DFT results

Hf2PtS3Se3 in Cm, two-dimensional (2D) nanosheet, thickness 1 layer by r2SCAN+rVV10 -> formation energy -1.16 eV per atom
MgCd2S3 in P3m1, neutral Cd vacancy (site 1 of 2), 24-atom cell, from the pure elements by DFT (r2SCAN) -> formation energy 4.59 eV
wurtzite GaAs, Ni(Ga) center, 1/18 substitution by r2SCAN+rVV10 (remark: doubtful) -> substitution energy 1.65 eV
Ba3Pt4Sn4 in I-43m by hybrid DFT (HSE06) -> Poisson's ratio (Hill average) 0.432
W8Mo in I4/mmm, neutral Mo(W) center (next to 2 Mo and 6 W), 27-site supercell by r2SCAN+SOC -> density of states within about 0.4 eV of the Fermi level 0.441 states/eV per atom
Mg6TiO8 in Fm-3m, Sb(Mg) center, 1/24 substitution by hybrid DFT (HSE06) -> theoretical widest gap near the Fermi level 2.514 eV, largest spin moment on one atom 0.385 μB
Ti3Ga in Pm-3n, neutral Ti(Ga) center, 32-site supercell by DFT (r2SCAN) -> density of states within about 0.4 eV of the Fermi level 1.212 states/eV per atom
CaPdMnGe2 in I-4m2, (100)-oriented surface, t_film = 4.1 Å by DFT-PBEsol -> theoretical band gap 0.00 eV
PbGeSn2Se3Te in Amm2 by DFT (r2SCAN) -> hole mass (harmonic mean over directions) 0.214 m_e
Sr2Pb4TeSe5 in C2/m by DFT-PBEsol -> theoretical band gap 0.88 eV
K3H2F in Immm, (100)-oriented surface, t_film = 3.9 Å by hybrid DFT (HSE06) -> distance between the film's outermost nuclei 4.578 Å, shortest distance between two atoms 2.521 Å
MgSnSi2O6 in C2/c, (001)-oriented surface, t_film = 10.3 Å by HISS -> ionization energy 6.75 eV